First-principles data

Within rev-vdW-DF2, the reaction NH3* + F* → NH2* + HF* on Ru(0001) (remark: not checked against measurements) is found to have a reaction energy E_rxn, non-interacting separate adsorbates of 0.61 eV.

Within rev-vdW-DF2//r2SCAN+rVV10, the reaction OMe* + H* → MeOH (ligand's removal by adsorbed hydrogen; following MeOH → OMe* + H*) on clean Mo(110) (1.12 nm² surface cell) (remark: not checked against measurements) is found to have a ΔE to the non-interacting products (reaction energy) of 2.42 eV, a reaction energy, final state = products on the surface before desorption of 1.60 eV and a ΔE_des of the gaseous product of 0.82 eV.

the reaction SiCH3* → CH3* + Si* on Cu(111) was studied in RPBE//rev-vdW-DF2 (remark: not checked against measurements), where its reaction energy E_rxn, non-interacting separate adsorbates equals 1.45 eV.

amidinate ligand loss Al(Me-amd)(CH3)* → Al(CH3)* + Me-amd* on mixed Al/Ni-terminated NiAl(110) (Me-amd: N,N'-dimethylacetamidinate) was studied in r2SCAN+rVV10//rev-vdW-DF2 (remark: this method puts whole depositions too far uphill), where its reaction energy E_rxn, non-interacting separate adsorbates equals 0.36 eV.

the reaction Mo(N(CH3)2)2* + H* → Mo(N(CH3)2)* + HN(CH3)2* on Si-terminated hexagonal MoSi2(10-11) was studied in rev-vdW-DF2 (remark: this method puts whole depositions too far uphill), where its reaction energy E_rxn, non-interacting separate adsorbates equals 0.02 eV.

the dissociation of adsorbed BH3 into adsorbed BH2 and H on Ir(111) was studied in RPBE//rev-vdW-DF2 (remark: not checked against measurements), where its reaction energy E_rxn, non-interacting separate adsorbates equals 0.03 eV.

Within r2SCAN+rVV10//rev-vdW-DF2, Si3H8* → SiH3SiHSiH3* + H* on Si-precovered Ni/Si-terminated NiSi(111) (2.6 Si/nm²) (surface cell area 1.16 nm²) (remark: not checked against measurements) is found to have a reaction energy E_rxn, non-interacting separate adsorbates of -1.01 eV.

Within r2SCAN+rVV10//rev-vdW-DF2, the dissociation of adsorbed CH3CH(CH)OH into adsorbed CH3C(CH)OH and H on Rh(111) (remark: not checked against measurements; the slab's lower magnetic state isn't used) is found to have a reaction energy E_rxn, non-interacting separate adsorbates of -0.43 eV.

AlH2(CH3)_ads → AlH(CH3)_ads + H_ads on aluminum-terminated Al3Ti(110) was studied in RPBE//rev-vdW-DF2 (remark: this method puts whole depositions too far uphill), where its reaction energy E_rxn, non-interacting separate adsorbates equals 0.12 eV.

The reaction N-H* + AlMe3 → N-AlMe2* + CH4 (AlMe3 = trimethylaluminium) on a-Si3N4 with 4.3 NH2/nm² and 4.3 NH/nm² (1.16 nm² supercell) was studied in optB88-vdW//r2SCAN+rVV10 (remark: not checked against measurements; its edge-sharing tetrahedra may be unusually reactive; one patch of a glass that a learned potential made; the slab has a lower form), where its ΔEr for forming the adsorbed products from the non-interacting reactants equals -1.69 eV, its reaction energy between isolated reactants and isolated products equals -1.48 eV, its net reaction energy with reactants and products at infinite separation and the surface annealed equals -2.26 eV and its gaseous product desorption energy equals 0.21 eV.

The reaction O-AlEt2* → O-AlHEt* + CH2=CH2 (β-hydride elimination; following O-H* + AlEt3 → O-AlEt2* + C2H6; the grafted Al is bonded to one O and one OH of the surface) on α-cristobalite SiO2(101) with single silanols (one OH per surface Si) at 4.9 per nm² (1.63 nm² surface cell) was studied in r2SCAN+rVV10 (remark: not checked against measurements), where its ΔE to the non-interacting products (reaction energy) equals 1.70 eV, its reaction energy to the separated products at the best site found equals 1.42 eV, its reaction energy, final state = products on the surface before desorption equals 1.48 eV and its ΔE_des of the gaseous product equals 0.22 eV.

the reaction Al(CH3)3* → Al(CH3)2* + CH3* on Al/Co-terminated CoAl(110) was studied in optB88-vdW//rev-vdW-DF2 (remark: this method puts whole depositions too far uphill), where its reaction energy E_rxn, non-interacting separate adsorbates equals -0.59 eV.

Within rev-vdW-DF2, the dissociation of adsorbed SiClCH3 into adsorbed CH3 and SiCl on the Si-terminated C54 TiSi2(111) surface (remark: not checked against measurements) is found to have a reaction energy E_rxn, non-interacting separate adsorbates of 0.40 eV.

Within rev-vdW-DF2, the reaction Ru(C6H6)(chd)* → Ru(C6H6)* + chd* on Ru/Si-terminated CsCl-type RuSi(110) (chd: 1,3-cyclohexadiene) (remark: this method puts whole depositions too far uphill) is found to have a reaction energy E_rxn, non-interacting separate adsorbates of -2.08 eV.

Within rev-vdW-DF2//r2SCAN+rVV10, the reaction Si3H8 → SiH2(SiH3)* + SiH3* on bare Si(100) in the p(2×2) buckled-dimer reconstruction (1.18 nm² supercell) (remark: not checked against measurements) is found to have a ΔEr for forming the adsorbed products from the non-interacting reactants of -2.60 eV.

Within r2SCAN+rVV10, the reaction AlMe3 → C3H8Al* + H* (by C-H scission; AlMe3 = trimethylaluminium) on clean W(110) (1.13 nm² supercell) (remark: not checked against measurements) is found to have a ΔEr for forming the adsorbed products from the non-interacting reactants of -2.81 eV.